DFT results

Within r2SCAN+rVV10, a nanosheet of Sb₃In₂GaSe₆Te₃ (remark: doubtful: it includes the strain energy of another functional's geometry) is found to have an E_mix (reference: SbGaSe₂Te and SbInSe₂Te sheets of the same type) of -2.018 meV per atom.